Crystal, Symmetry, System, Functional, Remark, Result
ordered Na₀.₅Li₀.₅Ag₃, "C2/m, no. 12", -, GGA-PBEsol, -, density of electronic states g(E) within roughly 0.4 eV on either side of the Fermi level 0.276 states/eV per atom
ordered Mg₀.₄Cd₀.₂Zn₀.₄S, "R3m, no. 160", "(112̄0) face, 7.9-Å-thick slab", r²SCAN+SOC, doubtful: it includes the strain energy of another functional's geometry, E_surf 0.52 J/m2
InGaO3, P63/mmc, "N substituting for O (3-fold site), 1 in 18", GGA-PBEsol, -, total spin moment per cell 1 Bohr magnetons; maximum site-projected spin moment 0.300 Bohr magnetons
NiAs-type NiTe, -, "(112̄0) face, 9.9-Å-thick slab", GGA-PBE, -, E_vac − E_F 4.56 eV
trigonal Cs₃Sb₂Br₉, -, "Mg_{Sb}, 25% Mg-doped", revPBE+D3(BJ), doubtful, total spin moment per cell 0.060 Bohr magnetons; maximum site-projected spin moment 0.007 Bohr magnetons
ordered TiGe₀.₅Si₁.₅, "P2/c, no. 13", "(010) face, 8.3-Å-thick slab", GGA-PBEsol, -, avg. NN distance r_NN 2.526 angstrom; z_max − z_min of the slab's atomic positions 7.342 angstrom; minimum nearest-neighbour distance 2.503 angstrom
Ru, "Fm3̄m, no. 225", "neutral Ruᵢ, 27-atom host supercell", GGA-PBEsol, -, displacement d_max of the most displaced host atom 1.045 angstrom
GeTiO3, R-3, -, LDA, -, average volume per atom 13.1 Å3/atom
Ni₂CuSn, "Amm2, no. 38", "Ga_{Sn} (site 1 of 2), 1 in every 8 substituted", PET-MAD-S 1.6 (machine-learned potential), -, substitution energy -0.43 eV
Tl₃AsSe₂S, "Cm, no. 8", "neutral V_{As}, 28-atom cell, μ_i = μ_i(pure element)", GGA-PBEsol, doubtful: it includes the strain energy of another functional's geometry, energy of formation 1.84 eV
CaHfCu₇Hg₃, "Pm, no. 6", -, GGA-PBEsol, -, formation energy per atom -0.03 eV per atom
ordered Mg₀.₅Zn₀.₅F₂, "Cmmm, no. 65", "neutral V_{Mg}, 24-atom cell, μ_i = μ_i(pure element)", PET-OMat-S (machine-learned potential), -, energy of formation 11.65 eV